DFT results

Mg5Rh4Pd (space group P4/mmm) by r2SCAN+rVV10 -> electronic density of states near the Fermi level (within about 0.2 eV) 0.422 states/eV per atom
Cr3N2 (space group No. 167) by vdW-DF-C09 -> electronic density of states near the Fermi level (within about 0.2 eV) 0.952 states/eV per atom